Calculated properties

r2SCAN+rVV10 predicts that a gain peak (mostly the O-H stretch of weakly hydrogen-bonded OH bonded to Si; the higher in wavenumber of 2 such) in the infrared difference spectrum (after less before, reacting groups only, field normal to the surface, 20 cm-1 line width) of the step O-MoCl4* + SiH4 → O-MoHCl3* + SiH3Cl (earlier: MoCl5 binds at O-H and loses Cl as HCl) on low-cristobalite SiO2(101) (single-silanol coverage: 4.9 nm⁻²) (cell area 1.6 nm²) (remark: such values missed their lab check in r2SCAN+rVV10; noisy force constants; the product may have lower forms) has a harmonic wavenumber of 3753 cm-1.